First-principles data

When the alpha-PbO$_2$-type polymorph of TiO$_2$ with 1 beryllium and 2 antimony co-substituted for titanium in every 8 formula units (lowest-energy configuration found, zero stress, space group P1) is calculated with r2SCAN+rVV10 (remark: not checked against measurements; the α-PbO2-type cell is partly reconstructed; the α-PbO2-type cell's phonons weren't tested), the mean distance between antimony and its coordinating neighbours is 1.980 Å, the effective number of nearest neighbors around Sb is 6, the mean distance between titanium and its coordinating neighbours is 1.927 Å, the effective number of nearest neighbors around Ti is 5.2, the mean distance between beryllium and its coordinating neighbours is 1.656 Å and the effective number of nearest neighbors around Be is 3.6.